First-principles data

With r²SCAN, we obtain for ScSi2NbO8 in #119 a bulk modulus of 232 GPa.